First-principles data

ωB97X-D3(BJ) gives gaseous AlCl2(dmp)⁺ (doublet, cation of: dichloro(3-dimethylaminopropyl)aluminium) a Cl-Al-Cl angle of 127 degrees, a smallest Cl-Al-N angle of 111 degrees and a largest Cl-Al-N angle of 114 degrees.